Calculated properties

| formula | symmetry | case | experimental value | method | remark | result |
|---|---|---|---|---|---|---|
| SrCoGe$_{2}$(11$\bar{2}$0) surface | R$\bar{3}$m | t$_{film}$ = 6.0 Å | - | vdW-DF-cx | doubtful | total magnetic moment per atom 0.09 μ_B/atom |
| Ti$_{2}$TaNbC$_{4}$ | Pmmm | neutral missing titanium atom ($\mathrm{v_{Ti}}$), 32 atoms/cell | - | OFR2 | - | density of states N(E) averaged over approximately E$_{F}$ ± 0.4 eV 0.266 states/eV per atom |
| Li$_{3}$Ba$_{2}$NbN$_{4}$ | C2/c | neutral missing barium atom ($\mathrm{v_{Ba}}$), 60-atom supercell, referenced to the pure elements | - | r²SCAN | - | formation enthalpy 4.77 eV |
| chalcopyrite AgGaS$_{2}$ | - | tungsten replacing gallium ($\mathrm{W_{Ga}}$), 1 in every 10 substituted | undoped AgGaS2 (chalcopyrite, I-42d): band gap 2.55 eV | HSE06 | - | calculated largest energy gap near the Fermi level 1.178 eV; calculated HOMO-LUMO gap 0.710 eV; total spin moment m$_{s}$ of the cell 1 Bohr magnetons; largest on-site spin moment 0.574 Bohr magnetons |